{"compound": "the gas-phase addition CrO2Cl2 + HI → CrO(OH)Cl2I", "method": "ωB97X-D3(BJ)", "Hirshfeld atomic charge on chromium in reactant 1 [e]": 0.70, "H–I bond length (reacting bond, second reactant) [Å]": 1.61, "Mayer's bond order for the reacting hydrogen-iodine bond in the second-listed reactant": 0.99}
{"compound": "homogeneous gas reaction in which MoO2F2 and SiCl4 swap ligands to yield MoO2ClF and SiCl3F", "method": "ωB97X-D3(BJ)", "change in entropy from reactants to products at 298 K and 1 bar [J/(mol K)]": 17.4, "ZPE contribution to the enthalpy of reaction [kJ/mol]": 0.9}
{"compound": "monoclinic gallium oxide", "system": "Mo_{Ga} defect, charge 0, spin 3/2, on the Ga site with 6 O at a mean 2.00 Å, about Cs symmetry, nucleus: Mo with 6 O at 2.06 to 2.13 Å, part of the defect and with the most spin", "method": "DD-PBE0 on HSE06 geometries", "remark": "transition-metal guests' couplings missed their lab check; the orbital term is left out, and may be large", "⁹⁵Mo Fermi contact coupling [MHz]": 93.2, "anisotropic ⁹⁵Mo hyperfine constant b (A∥ = a + 2b) [MHz]": 1.13}
{"compound": "R3m InGaZnO4 with 11.1% of the Zn atoms replaced by Mn (1.4×10²¹ cm⁻³)", "system": "crystal with Ga and Zn in separate layers, periodic array of neutral dopants, at the undoped r2SCAN lattice, no spin-orbit coupling", "method": "TASK on r²SCAN geometries", "remark": "not checked against measurements", "doped-to-undoped conduction band velocity ratio at the filling level for one electron per dopant, corrected for supercell band folding": 0.99, "unfolded conduction-band spectral weight at the Fermi level expected for one electron per dopant [%]": 99, "contribution of manganese orbitals to the conduction band at the hypothetical Fermi surface for one electron per dopant [%]": 0.5, "projection of the pristine host conduction band onto the atom the dopant replaces, at the Fermi energy assuming one electron per dopant [%]": 0.8}